Relaxed structures from a DFT study of NH2 adsorbed on Ru(10-15) precovered with 1.2 dmbd per nm²

They can include metastable forms and reference structures, such as a clean host or a free molecule. Learned potentials proposed many of the starting structures, and made any amorphous part.

A slab (C12H22NRu100), relaxed in rev-vdW-DF2 with the first 50 atoms held:
135
Lattice="14.2115 0 0 -6.4626 11.9131 0 0 0 25" pbc="T T F"
Ru 7.378 0.919 6
Ru 6.086 3.301 6
Ru 4.793 5.684 6
Ru 3.501 8.067 6
Ru 2.208 10.449 6
Ru 0.273 0.148 6.134
Ru -1.02 2.53 6.134
Ru -2.312 4.913 6.134
Ru -3.605 7.296 6.134
Ru -4.897 9.678 6.134
Ru 4.793 1.058 6.803
Ru 3.501 3.441 6.803
Ru 2.208 5.824 6.803
Ru 0.916 8.206 6.803
Ru -0.377 10.589 6.803
Ru 11.899 0.287 6.937
Ru 10.607 2.67 6.937
Ru 9.314 5.053 6.937
Ru 8.022 7.435 6.937
Ru 6.729 9.818 6.937
Ru 2.208 1.198 7.607
Ru 0.916 3.581 7.607
Ru -0.377 5.963 7.607
Ru -1.669 8.346 7.607
Ru -2.962 10.729 7.607
Ru 9.314 0.427 7.741
Ru 8.022 2.81 7.741
Ru 6.729 5.192 7.741
Ru 5.437 7.575 7.741
Ru 4.144 9.957 7.741
Ru -0.377 1.338 8.411
Ru -1.669 3.72 8.411
Ru -2.962 6.103 8.411
Ru -4.254 8.485 8.411
Ru -5.547 10.868 8.411
Ru 6.729 0.567 8.544
Ru 5.437 2.949 8.544
Ru 4.144 5.332 8.544
Ru 2.852 7.714 8.544
Ru 1.559 10.097 8.544
Ru 11.25 1.477 9.214
Ru 9.957 3.86 9.214
Ru 8.665 6.242 9.214
Ru 7.372 8.625 9.214
Ru 6.08 11.008 9.214
Ru 4.144 0.706 9.348
Ru 2.852 3.089 9.348
Ru 1.559 5.471 9.348
Ru 0.267 7.854 9.348
Ru -1.026 10.237 9.348
Ru 8.677 1.619 10.018
Ru 7.38 4.005 10.024
Ru 6.089 6.388 10.025
Ru 4.795 8.77 10.015
Ru 3.504 11.149 10.009
Ru 1.566 0.842 10.117
Ru 0.267 3.228 10.114
Ru -1.027 5.615 10.121
Ru -2.308 7.992 10.119
Ru -3.602 10.385 10.115
Ru 6.087 1.758 10.764
Ru 4.789 4.131 10.778
Ru 3.489 6.521 10.794
Ru 2.204 8.905 10.792
Ru 0.908 11.29 10.791
Ru 11.891 3.362 10.938
Ru 10.593 5.738 10.943
Ru 9.3 8.141 10.947
Ru 7.998 10.515 10.938
Ru 13.176 0.976 10.954
Ru 3.477 1.882 11.621
Ru 2.171 4.271 11.613
Ru 10.584 1.123 11.718
Ru 9.294 3.507 11.719
Ru 8.002 5.88 11.73
Ru 0.889 6.648 11.653
Ru 6.707 8.266 11.732
Ru -0.407 9.03 11.661
Ru 5.42 10.646 11.726
Ru -1.694 11.435 11.655
Ru 0.913 2.032 12.321
Ru -0.41 4.406 12.329
Ru -2.97 9.185 12.319
Ru -4.306 11.534 12.344
Ru -1.735 6.782 12.352
Ru 7.973 1.23 12.473
Ru 6.691 3.619 12.465
Ru 5.401 6.018 12.462
Ru 4.092 8.378 12.476
Ru 2.801 10.765 12.47
Ru 9.964 7.024 13.137
Ru 8.74 9.336 13.141
Ru 7.431 11.748 13.129
Ru 12.612 2.188 13.154
Ru 11.306 4.597 13.154
Ru 1.605 8.579 13.227
Ru 0.33 10.953 13.229
Ru 5.456 1.408 13.293
Ru 4.146 3.796 13.286
Ru 2.878 6.221 13.266
N 9.016 7.999 14.744
H 9.759 1.655 14.836
H 10.663 0.152 15.06
C 13.131 1.129 15.071
C 11.91 1.915 15.147
H 2.336 2.344 15.121
C 3.439 4.818 15.137
H 8.167 7.557 15.108
H 9.825 3.722 15.218
C 10.81 4.199 15.196
H 12.986 0.046 15.268
C 4.519 2.555 15.337
C 11.992 3.371 15.255
C 4.637 4.01 15.341
H 6.812 4.231 15.279
H 3.204 0.833 15.397
C 10.6 1.202 15.383
C 5.683 1.695 15.416
H -0.04 3.606 15.439
H 2.465 4.42 15.438
H 5.909 5.747 15.444
H 3.566 5.888 15.417
H -0.159 1.518 15.51
H 9.596 8.319 15.523
C 3.185 1.9 15.66
H 6.649 2.14 15.667
C 5.924 4.688 15.746
H -0.971 5.096 15.658
H 10.852 5.146 15.746
C -0.975 4.013 15.846
H 5.524 0.723 15.897
H 10.36 1.222 16.462
H 2.993 1.989 16.745
H 6.052 4.639 16.843
H -0.972 3.85 16.94

A slab (C12H22NRu100), relaxed in rev-vdW-DF2 with the first 50 atoms held:
135
Lattice="14.2115 0 0 -6.4626 11.9131 0 0 0 25" pbc="T T F"
Ru 7.378 0.919 6
Ru 6.086 3.301 6
Ru 4.793 5.684 6
Ru 3.501 8.067 6
Ru 2.208 10.449 6
Ru 0.273 0.148 6.134
Ru -1.02 2.53 6.134
Ru -2.312 4.913 6.134
Ru -3.605 7.296 6.134
Ru -4.897 9.678 6.134
Ru 4.793 1.058 6.803
Ru 3.501 3.441 6.803
Ru 2.208 5.824 6.803
Ru 0.916 8.206 6.803
Ru -0.377 10.589 6.803
Ru 11.899 0.287 6.937
Ru 10.607 2.67 6.937
Ru 9.314 5.053 6.937
Ru 8.022 7.435 6.937
Ru 6.729 9.818 6.937
Ru 2.208 1.198 7.607
Ru 0.916 3.581 7.607
Ru -0.377 5.963 7.607
Ru -1.669 8.346 7.607
Ru -2.962 10.729 7.607
Ru 9.314 0.427 7.741
Ru 8.022 2.81 7.741
Ru 6.729 5.192 7.741
Ru 5.437 7.575 7.741
Ru 4.144 9.957 7.741
Ru -0.377 1.338 8.411
Ru -1.669 3.72 8.411
Ru -2.962 6.103 8.411
Ru -4.254 8.485 8.411
Ru -5.547 10.868 8.411
Ru 6.729 0.567 8.544
Ru 5.437 2.949 8.544
Ru 4.144 5.332 8.544
Ru 2.852 7.714 8.544
Ru 1.559 10.097 8.544
Ru 11.25 1.477 9.214
Ru 9.957 3.86 9.214
Ru 8.665 6.242 9.214
Ru 7.372 8.625 9.214
Ru 6.08 11.008 9.214
Ru 4.144 0.706 9.348
Ru 2.852 3.089 9.348
Ru 1.559 5.471 9.348
Ru 0.267 7.854 9.348
Ru -1.026 10.237 9.348
Ru 8.671 1.621 10.025
Ru 7.375 4.011 10.018
Ru 6.088 6.391 10.013
Ru 4.799 8.77 10.018
Ru 3.501 11.15 10.021
Ru 1.566 0.858 10.115
Ru 0.277 3.231 10.122
Ru -1.023 5.615 10.117
Ru -2.321 7.997 10.121
Ru -3.607 10.377 10.112
Ru 6.079 1.761 10.766
Ru 4.795 4.142 10.791
Ru 3.496 6.524 10.796
Ru 2.195 8.905 10.796
Ru 0.904 11.293 10.775
Ru 13.17 0.977 10.946
Ru 11.889 3.352 10.942
Ru 10.59 5.736 10.923
Ru 9.297 8.122 10.948
Ru 8.009 10.521 10.95
Ru -0.41 9.017 11.617
Ru -1.697 11.415 11.625
Ru 10.58 1.111 11.725
Ru 3.491 1.882 11.653
Ru 9.281 3.494 11.71
Ru 2.181 4.266 11.659
Ru 8.012 5.885 11.723
Ru 0.89 6.658 11.655
Ru 6.719 8.269 11.727
Ru 5.41 10.651 11.731
Ru 0.862 2.007 12.349
Ru -0.386 4.413 12.321
Ru -1.714 6.8 12.329
Ru -3.018 9.173 12.337
Ru -4.262 11.572 12.312
Ru 7.965 1.252 12.467
Ru 6.67 3.63 12.475
Ru 5.385 6.013 12.474
Ru 4.081 8.393 12.479
Ru 2.822 10.781 12.46
Ru 12.606 2.217 13.127
Ru 11.291 4.561 13.144
Ru 8.697 9.415 13.141
Ru 7.454 11.714 13.143
Ru 4.189 3.836 13.226
Ru 2.903 6.199 13.231
Ru 10.017 6.974 13.15
Ru 5.446 1.42 13.295
Ru 1.615 8.549 13.27
Ru 0.272 10.932 13.285
N 7.654 10.333 14.719
H 8.916 3.667 14.832
C 11.586 3.325 14.996
H 6.79 9.867 15.011
H 8.061 5.188 15.094
C 0.768 9.786 15.139
H -1.917 10.182 15.132
H 10.714 2.701 15.211
C 11.513 4.76 15.248
C 10.212 5.415 15.183
C 5.902 -0.001 15.338
H 8.539 1.035 15.258
H 12.544 2.86 15.321
C 10.07 6.851 15.293
C 0.729 11.231 15.338
C 5.804 1.444 15.417
C 8.944 4.609 15.398
H -1.386 6.501 15.355
H -0.091 9.181 15.446
H 1.739 9.32 15.42
H 2.883 11.381 15.429
H -2.718 11.732 15.397
H -0.561 4.941 15.489
H 8.183 10.626 15.544
C 8.456 0.043 15.732
H 6.698 2.018 15.674
H 9.108 7.205 15.682
H -3.29 7.438 15.65
C -1.83 11.141 15.663
C -1.477 5.484 15.765
H 4.897 1.832 15.896
H 8.851 4.371 16.475
H 8.489 0.186 16.828
H -1.858 10.938 16.75
H -1.52 5.559 16.867

A slab (C12H22NRu100), relaxed in rev-vdW-DF2 with the first 50 atoms held:
135
Lattice="14.2115 0 0 -6.4626 11.9131 0 0 0 25" pbc="T T F"
Ru 7.378 0.919 6
Ru 6.086 3.301 6
Ru 4.793 5.684 6
Ru 3.501 8.067 6
Ru 2.208 10.449 6
Ru 0.273 0.148 6.134
Ru -1.02 2.53 6.134
Ru -2.312 4.913 6.134
Ru -3.605 7.296 6.134
Ru -4.897 9.678 6.134
Ru 4.793 1.058 6.803
Ru 3.501 3.441 6.803
Ru 2.208 5.824 6.803
Ru 0.916 8.206 6.803
Ru -0.377 10.589 6.803
Ru 11.899 0.287 6.937
Ru 10.607 2.67 6.937
Ru 9.314 5.053 6.937
Ru 8.022 7.435 6.937
Ru 6.729 9.818 6.937
Ru 2.208 1.198 7.607
Ru 0.916 3.581 7.607
Ru -0.377 5.963 7.607
Ru -1.669 8.346 7.607
Ru -2.962 10.729 7.607
Ru 9.314 0.427 7.741
Ru 8.022 2.81 7.741
Ru 6.729 5.192 7.741
Ru 5.437 7.575 7.741
Ru 4.144 9.957 7.741
Ru -0.377 1.338 8.411
Ru -1.669 3.72 8.411
Ru -2.962 6.103 8.411
Ru -4.254 8.485 8.411
Ru -5.547 10.868 8.411
Ru 6.729 0.567 8.544
Ru 5.437 2.949 8.544
Ru 4.144 5.332 8.544
Ru 2.852 7.714 8.544
Ru 1.559 10.097 8.544
Ru 11.25 1.477 9.214
Ru 9.957 3.86 9.214
Ru 8.665 6.242 9.214
Ru 7.372 8.625 9.214
Ru 6.08 11.008 9.214
Ru 4.144 0.706 9.348
Ru 2.852 3.089 9.348
Ru 1.559 5.471 9.348
Ru 0.267 7.854 9.348
Ru -1.026 10.237 9.348
Ru 8.672 1.621 10.019
Ru 7.378 4.005 10.024
Ru 6.088 6.391 10.025
Ru 4.796 8.772 10.014
Ru 3.503 11.15 10.012
Ru 1.566 0.843 10.116
Ru 0.275 3.233 10.119
Ru -1.023 5.615 10.123
Ru -2.309 7.989 10.118
Ru -3.61 10.38 10.109
Ru 6.077 1.765 10.776
Ru 4.79 4.144 10.765
Ru 3.496 6.523 10.791
Ru 2.202 8.908 10.792
Ru 0.902 11.285 10.794
Ru 11.89 3.365 10.941
Ru 10.591 5.738 10.945
Ru 9.3 8.138 10.947
Ru 7.999 10.51 10.941
Ru 13.18 0.975 10.952
Ru 3.482 1.884 11.618
Ru 2.204 4.259 11.648
Ru -1.702 11.405 11.618
Ru 10.581 1.124 11.718
Ru 9.291 3.502 11.721
Ru 8.005 5.878 11.729
Ru 0.883 6.649 11.659
Ru 6.707 8.266 11.733
Ru -0.404 9.036 11.656
Ru 5.418 10.65 11.727
Ru 0.92 2.031 12.321
Ru -0.407 4.409 12.33
Ru -2.972 9.184 12.316
Ru -4.302 11.529 12.336
Ru -1.735 6.778 12.353
Ru 7.985 1.247 12.461
Ru 6.673 3.639 12.469
Ru 5.375 6.014 12.479
Ru 4.089 8.393 12.473
Ru 2.787 10.776 12.474
Ru 12.636 2.188 13.149
Ru 9.963 7.021 13.137
Ru 8.742 9.332 13.14
Ru 7.436 11.745 13.127
Ru 11.307 4.586 13.155
Ru 2.894 6.217 13.227
Ru 1.604 8.581 13.228
Ru 5.443 1.407 13.289
Ru 4.142 3.802 13.295
Ru 0.32 10.94 13.267
N 8.966 7.97 14.73
H 9.888 1.488 14.793
H 10.878 0.068 15.141
C 5.861 0.255 15.149
H 3.169 0.639 15.073
C 13.258 1.21 15.064
H 8.102 7.523 15.052
C 11.993 1.916 15.157
H 9.806 3.599 15.154
C 10.761 4.132 15.175
H 13.195 0.12 15.283
H 2.358 2.189 15.313
C 4.512 2.373 15.329
H 7.164 3.404 15.339
C 11.987 3.377 15.255
C 10.731 1.126 15.401
C 5.803 1.695 15.367
H -0.064 3.764 15.442
C 4.412 3.815 15.429
H -1.47 11.55 15.398
H -0.045 1.663 15.465
H 9.518 8.274 15.535
H 0.359 11.703 15.455
C 3.237 1.597 15.607
H 7.936 1.831 15.615
H 5.298 4.387 15.715
H 10.727 5.075 15.732
H -1.099 5.175 15.698
C 7.039 2.426 15.831
C -1.026 4.091 15.859
H 3.49 4.198 15.882
H 10.447 1.195 16.468
H 3.171 1.392 16.693
H 6.992 2.598 16.923
H -1.009 3.902 16.949

A slab (C12H22NRu100), relaxed in rev-vdW-DF2 with the first 50 atoms held:
135
Lattice="14.2115 0 0 -6.4626 11.9131 0 0 0 25" pbc="T T F"
Ru 7.378 0.919 6
Ru 6.086 3.301 6
Ru 4.793 5.684 6
Ru 3.501 8.067 6
Ru 2.208 10.449 6
Ru 0.273 0.148 6.134
Ru -1.02 2.53 6.134
Ru -2.312 4.913 6.134
Ru -3.605 7.296 6.134
Ru -4.897 9.678 6.134
Ru 4.793 1.058 6.803
Ru 3.501 3.441 6.803
Ru 2.208 5.824 6.803
Ru 0.916 8.206 6.803
Ru -0.377 10.589 6.803
Ru 11.899 0.287 6.937
Ru 10.607 2.67 6.937
Ru 9.314 5.053 6.937
Ru 8.022 7.435 6.937
Ru 6.729 9.818 6.937
Ru 2.208 1.198 7.607
Ru 0.916 3.581 7.607
Ru -0.377 5.963 7.607
Ru -1.669 8.346 7.607
Ru -2.962 10.729 7.607
Ru 9.314 0.427 7.741
Ru 8.022 2.81 7.741
Ru 6.729 5.192 7.741
Ru 5.437 7.575 7.741
Ru 4.144 9.957 7.741
Ru -0.377 1.338 8.411
Ru -1.669 3.72 8.411
Ru -2.962 6.103 8.411
Ru -4.254 8.485 8.411
Ru -5.547 10.868 8.411
Ru 6.729 0.567 8.544
Ru 5.437 2.949 8.544
Ru 4.144 5.332 8.544
Ru 2.852 7.714 8.544
Ru 1.559 10.097 8.544
Ru 11.25 1.477 9.214
Ru 9.957 3.86 9.214
Ru 8.665 6.242 9.214
Ru 7.372 8.625 9.214
Ru 6.08 11.008 9.214
Ru 4.144 0.706 9.348
Ru 2.852 3.089 9.348
Ru 1.559 5.471 9.348
Ru 0.267 7.854 9.348
Ru -1.026 10.237 9.348
Ru 8.676 1.619 10.018
Ru 7.379 4.004 10.024
Ru 6.089 6.387 10.025
Ru 4.795 8.77 10.015
Ru 3.504 11.149 10.009
Ru 1.566 0.842 10.116
Ru 0.267 3.228 10.114
Ru -1.027 5.615 10.121
Ru -2.308 7.992 10.119
Ru -3.602 10.385 10.115
Ru 6.087 1.758 10.764
Ru 4.789 4.131 10.778
Ru 3.489 6.521 10.794
Ru 2.204 8.905 10.792
Ru 0.908 11.29 10.791
Ru 11.89 3.363 10.938
Ru 10.593 5.737 10.942
Ru 9.3 8.14 10.947
Ru 7.998 10.515 10.938
Ru 13.176 0.976 10.954
Ru 3.478 1.882 11.621
Ru 2.171 4.271 11.613
Ru 10.584 1.123 11.718
Ru 9.294 3.507 11.719
Ru 8.002 5.88 11.73
Ru 0.889 6.649 11.653
Ru 6.707 8.266 11.732
Ru -0.407 9.03 11.661
Ru 5.42 10.647 11.726
Ru -1.694 11.435 11.655
Ru 0.913 2.032 12.321
Ru -0.409 4.406 12.329
Ru -2.97 9.185 12.319
Ru -4.305 11.534 12.344
Ru -1.736 6.781 12.352
Ru 7.973 1.23 12.473
Ru 6.69 3.618 12.466
Ru 5.402 6.018 12.462
Ru 4.092 8.378 12.476
Ru 2.801 10.765 12.47
Ru 9.964 7.023 13.137
Ru 8.74 9.336 13.141
Ru 7.432 11.748 13.128
Ru 12.615 2.188 13.152
Ru 11.303 4.594 13.154
Ru 1.605 8.579 13.227
Ru 0.33 10.953 13.229
Ru 5.454 1.407 13.294
Ru 4.145 3.797 13.287
Ru 2.878 6.221 13.266
N 9.023 8.001 14.746
H 9.775 1.61 14.835
H 10.709 0.127 15.069
C 13.156 1.153 15.072
C 11.919 1.914 15.147
H 2.324 2.361 15.112
C 3.442 4.825 15.138
H 8.176 7.559 15.115
H 9.802 3.684 15.189
C 10.779 4.178 15.186
H 13.035 0.067 15.274
C 4.507 2.556 15.337
C 11.975 3.372 15.253
C 4.635 4.01 15.342
H 6.811 4.215 15.282
H 3.179 0.843 15.391
C 10.624 1.177 15.385
C 5.665 1.687 15.419
H -0.064 3.657 15.441
H 2.466 4.433 15.44
H 5.92 5.738 15.44
H 3.576 5.893 15.418
H -0.14 1.562 15.504
H 9.606 8.323 15.521
C 3.168 1.911 15.654
H 6.633 2.123 15.679
C 5.927 4.679 15.746
H -1.029 5.121 15.677
H 10.795 5.123 15.741
H 5.495 0.715 15.895
C -1.008 4.037 15.853
H 10.382 1.2 16.465
H 2.972 2.002 16.739
H 6.052 4.635 16.844
H -1.002 3.861 16.945
